Simulation summary

We ran ωB97M-V//PBE0-D3(BJ) on the gas-phase reaction GaH2(OMe) → GaH + MeOH (remark: not checked against measurements) and found that its enthalpy of activation at 298 K (one step) is 234.4 kJ mol⁻¹, its Gibbs free energy of activation at 298 K and 1 bar (one step) is 231 kJ mol⁻¹, its Gibbs free energy of activation at 500 K and 1 bar (one step) is 229 kJ mol⁻¹ and its Gibbs free energy of activation at 700 K and 1 bar (one step) is 227 kJ mol⁻¹.
When the gas-phase reaction Rh(C5Me5)(CO)2 + H2 → RhH(CO)2 + C5Me5H is calculated with ωB97M-V//PBE0-D3(BJ) (remark: not checked against measurements; the saddle lies below the separated products; oxidative addition wasn't searched), the enthalpy of activation at 298 K (one step, relative to separated reactants) is 164.5 kJ mol⁻¹, the single-step Gibbs energy of the transition state relative to separated reactants at 298 K and 1 bar is 198 kJ mol⁻¹, the single-step Gibbs energy of the transition state relative to separated reactants at 500 K and 1 bar is 223 kJ mol⁻¹ and the single-step Gibbs energy of the transition state relative to separated reactants at 700 K and 1 bar is 249 kJ mol⁻¹.
When the gas-phase ligand exchange Pt(MeCp)(CH3)3 + Zn(C2H5)2 → Pt(C2H5)(MeCp)(CH3)2 + Zn(C2H5)(CH3) is calculated with ωB97M-V//ωB97X-D3(BJ) (remark: not checked against measurements; a far lower saddle may exist), the ΔH‡ (298 K, singlet path, vs. separated reactants) is 166.4 kJ mol⁻¹.
When the gas-phase reaction MoO2(Me-amd)2 + NH3 → MoO2(NH2)(Me-amd) + HMe-amd (Me-amd: N,N'-dimethylacetamidinato) is calculated with PBE0-D3(BJ) (remark: not checked against measurements; the saddle lies below the separated products; the barrier from the reactants' complex may be much higher), the enthalpy of activation at 298 K (one step, relative to separated reactants) is 9.0 kJ mol⁻¹ and the entropy change from separated reactants to the transition state of one step (298 K, 1 bar) is -185 J/(mol K).
We ran r2SCAN-D4//PBE0-D3(BJ) on the gas-phase reaction InCl2(OtBu) → InCl2(OH) + Me2C=CH2 (remark: not checked against measurements) and found that its enthalpy of activation at 298 K (one step) is 205.0 kJ mol⁻¹.
When the gas-phase reaction Ti(NEtMe)4 → Ti(NHMe)(NEtMe)3 + C2H4 is calculated with ωB97M-V//PBE0-D3(BJ) (remark: not checked against measurements), the enthalpy of activation at 298 K (one step) is 269.9 kJ mol⁻¹, the Gibbs free energy of activation at 298 K and 1 bar (one step) is 274 kJ mol⁻¹, the Gibbs free energy of activation at 500 K and 1 bar (one step) is 276 kJ mol⁻¹ and the Gibbs free energy of activation at 700 K and 1 bar (one step) is 277 kJ mol⁻¹.
When the gas-phase reaction Bi(NEt2)3 → BiH(NEt2)2 + EtN=CHMe is calculated with ωB97M(2)//PBE0-D3(BJ) (remark: not checked against measurements), the enthalpy of activation at 298 K (one step) is 217.5 kJ mol⁻¹.
We ran CCSD(T)//PBE0-D3(BJ) on the gas-phase reaction Ge(OEt)4 + NH3 → Ge(NH2)(OEt)3 + EtOH (remark: not checked against measurements; the barrier from the reactants' complex may be much higher) and found that its enthalpy of activation at 298 K (one step, relative to separated reactants) is 77.5 kJ mol⁻¹.
We ran r2SCAN-D4//ωB97M-V on the gas-phase reaction AlCl3 + H2O → AlCl2(OH) + HCl (remark: not checked against measurements; the saddle lies below the separated products; the reactants first form a complex; the barrier from the reactants' complex may be much higher) and found that its enthalpy of activation at 298 K (one step, relative to separated reactants) is -30.2 kJ mol⁻¹.
We ran CCSD(T)//ωB97X-D3(BJ) on the metathesis reaction ZrCl4 + SiH(CH3)3 → ZrHCl3 + SiCl(CH3)3 in the gas phase (remark: not checked against measurements; its basis overbinds saddles with such heavy atoms, so the barrier is probably too low) and found that its ΔH‡ (298 K, singlet path, vs. separated reactants) is 93.8 kJ mol⁻¹.
We ran PW6B95-D3(BJ)//ωB97X-D3(BJ) on the gas-phase silylation HfF4 + Si2H6 → Hf(SiH3)F3 + SiH3F (remark: not checked against measurements) and found that its ΔH‡ (298 K, singlet path, vs. separated reactants) is 124.3 kJ mol⁻¹.
We ran r2SCAN-D4//ωB97X-D3(BJ) (ωB97X-V for some structures) on MoOCl4 + CH3OH → Mo(CH3O)(OH)Cl4 (addition, gas phase) (remark: not checked against measurements) and found that its ΔH‡ (298 K, singlet path, vs. separated reactants) is 59.7 kJ mol⁻¹.
We ran r2SCAN+rVV10//PBE0-D3(BJ) on the gas-phase reaction Al(acac)I2 → Al(CH3)I2 + CH3C(O)CHCO (acac: acetylacetonate) (remark: the same calculation in ωB97M-V missed its lab check on main-group barriers; the saddle lies below the separated products; a bond opens before this saddle, over an unknown barrier) and found that its activation enthalpy at 298 K (one step) is 268.9 kJ mol⁻¹.
When the gas-phase reaction InMe2(StBu) → InMe2(SH) + Me2C=CH2 is calculated with ωB97M(2)//PBE0-D3(BJ) (remark: not checked against measurements), the enthalpy of activation at 298 K (one step) is 252.3 kJ mol⁻¹.
When the gas-phase reaction Ti(OEt)4 + NH3 → Ti(NH2)(OEt)3 + EtOH is calculated with ωB97M(2)//PBE0-D3(BJ) (remark: not checked against measurements; the saddle lies below the separated products; the barrier from the reactants' complex may be much higher), the enthalpy of activation at 298 K (one step, relative to separated reactants) is 52.7 kJ mol⁻¹.
We ran ωB97M(2)//PBE0-D3(BJ) on the gas-phase reaction InCl3 + H2S → InCl2(SH) + HCl (remark: not checked against measurements; the saddle lies below the separated products; the barrier from the reactants' complex may be much higher) and found that its enthalpy of activation at 298 K (one step, relative to separated reactants) is 2.7 kJ mol⁻¹.
We ran ωB97M-V//PBE0-D3(BJ) on the gas-phase reaction VO(OiPr)3 + NH3 → VO(NH2)(OiPr)2 + iPrOH (remark: not checked against measurements; the barrier from the reactants' complex may be much higher) and found that its enthalpy of activation at 298 K (one step, relative to separated reactants) is 80.4 kJ mol⁻¹, its single-step Gibbs energy of the transition state relative to separated reactants at 298 K and 1 bar is 123 kJ mol⁻¹, its single-step Gibbs energy of the transition state relative to separated reactants at 500 K and 1 bar is 153 kJ mol⁻¹ and its single-step Gibbs energy of the transition state relative to separated reactants at 700 K and 1 bar is 181 kJ mol⁻¹.
When the gas-phase reaction AgCp + H2O → Ag(OH) + CpH is calculated with CCSD(T)//PBE0-D3(BJ) (remark: not checked against measurements; the saddle lies below the separated products; the barrier from the reactants' complex may be much higher), the enthalpy of activation at 298 K (one step, relative to separated reactants) is 21.3 kJ mol⁻¹.
When the gas-phase reaction Ni(CH2CHCH2)Cp → Ni + cyclo[CH(CH2CHCH2)CHCHCHCH] is calculated with CCSD(T)//PBE0-D3(BJ) (remark: the same calculation in ωB97M-V missed its lab check on main-group barriers; the saddle lies below the separated products; a large T1 diagnostic; the products need a change of spin), the activation enthalpy at 298 K (one step) is 195.0 kJ mol⁻¹.
We ran r2SCAN-D4//ωB97X-D3(BJ) on the metathesis reaction SiH(CH3)3 + BH3 → SiH2(CH3)2 + BH2CH3 in the gas phase (remark: not checked against measurements) and found that its ΔH‡ (298 K, singlet path, vs. separated reactants) is 35.1 kJ mol⁻¹.
When the gas-phase conversion of SiHCl3 to SiCl3NHNH2 via protonolysis by N2H4 with release of H2 is calculated with PW6B95-D3(BJ)//ωB97X-D3(BJ) (remark: the same calculation in ωB97M-V missed its lab check on activation energies), the ΔH‡ (298 K, singlet path, vs. separated reactants) is 132.2 kJ mol⁻¹.
When the gas-phase reaction TaI5 + H2S → TaI4(SH) + HI is calculated with ωB97M-V//PBE0-D3(BJ) (remark: not checked against measurements; the barrier from the reactants' complex may be much higher), the enthalpy of activation at 298 K (one step, relative to separated reactants) is 25.1 kJ mol⁻¹, the single-step Gibbs energy of the transition state relative to separated reactants at 298 K and 1 bar is 71 kJ mol⁻¹, the single-step Gibbs energy of the transition state relative to separated reactants at 500 K and 1 bar is 103 kJ mol⁻¹ and the single-step Gibbs energy of the transition state relative to separated reactants at 700 K and 1 bar is 134 kJ mol⁻¹.
We ran ωB97M(2)//PBE0-D3(BJ) on the gas-phase reaction AlMe3 + NH3 → AlMe2(NH2) + CH4 (remark: not checked against measurements; the barrier from the reactants' complex may be much higher) and found that its enthalpy of activation at 298 K (one step, relative to separated reactants) is 21.1 kJ mol⁻¹.
When the gas-phase reaction MoBr5 + NH3 → MoBr4(NH2) + HBr is calculated with r2SCAN-D4//PBE0-D3(BJ) (remark: not checked against measurements; the barrier from the reactants' complex may be much higher), the enthalpy of activation at 298 K (one step, relative to separated reactants) is 19.2 kJ mol⁻¹.
We ran PW6B95-D3(BJ)//ωB97X-D3(BJ) on the gas-phase ligand-exchange pathway from Co(tmeda)Cl2 + Si2H6 to CoH(tmeda)Cl + SiH3SiH2Cl (tmeda: tetramethylethylenediamine) (remark: not checked against measurements; the saddle lies below the separated products) and found that its ΔH‡(298 K) from separated reactants on the quartet surface is 87.6 kJ mol⁻¹.
When the gas-phase reaction Ga(OMe)3 + H2S → Ga(OMe)2(SH) + MeOH is calculated with r2SCAN-D4//PBE0-D3(BJ) (remark: not checked against measurements; the reactants first form a complex; the barrier from the reactants' complex may be much higher), the enthalpy of activation at 298 K (one step, relative to separated reactants) is -38.3 kJ mol⁻¹.
When the gas-phase conversion of WCl6 to W(HCOO)Cl5 via protonolysis by HCOOH with release of HCl is calculated with PBE0-D3(BJ)//ωB97X-D3(BJ) (remark: the same calculation in ωB97M-V missed its lab check on activation energies; part of the path wasn't followed, so the barrier may be higher), the ΔH‡ (298 K, singlet path, vs. separated reactants) is 90.6 kJ mol⁻¹.
We ran r2SCAN-D4//PBE0-D3(BJ) on the gas-phase reaction Sr(C5Me5)2 + H2O → Sr(C5Me5)(OH) + C5Me5H (remark: not checked against measurements; the saddle lies below the separated products; the reactants first form a complex; the barrier from the reactants' complex may be much higher) and found that its enthalpy of activation at 298 K (one step, relative to separated reactants) is -26.3 kJ mol⁻¹.
When the gas-phase reaction V(tBu)4 → VH(tBu)3 + Me2C=CH2 is calculated with ωB97M(2)//PBE0-D3(BJ) (remark: not checked against measurements), the enthalpy of activation at 298 K (one step) is 121.8 kJ mol⁻¹.
When the gas-phase reaction HfMe4 + H2S → HfMe3(SH) + CH4 is calculated with ωB97M-V//PBE0-D3(BJ) (remark: not checked against measurements; the barrier from the reactants' complex may be much higher), the enthalpy of activation at 298 K (one step, relative to separated reactants) is 26.6 kJ mol⁻¹, the single-step Gibbs energy of the transition state relative to separated reactants at 298 K and 1 bar is 69 kJ mol⁻¹, the single-step Gibbs energy of the transition state relative to separated reactants at 500 K and 1 bar is 97 kJ mol⁻¹ and the single-step Gibbs energy of the transition state relative to separated reactants at 700 K and 1 bar is 124 kJ mol⁻¹.
We ran ωB97M(2)//PBE0-D3(BJ) on the gas-phase reaction Zn(C2H5)F → ZnHF + C2H4 (remark: the same calculation in ωB97M-V missed its lab check on main-group barriers) and found that its activation enthalpy at 298 K (one step) is 232.0 kJ mol⁻¹.
When the gas-phase reaction Sc(dmap)3 + H2O → Sc(OH)(dmap)2 + Hdmap (dmap: 1-dimethylamino-2-propoxo) is calculated with ωB97M(2)//PBE0-D3(BJ) (remark: not checked against measurements; the saddle lies below the separated products; the reactants first form a complex; the barrier from the reactants' complex may be much higher), the enthalpy of activation at 298 K (one step, relative to separated reactants) is -21.0 kJ mol⁻¹.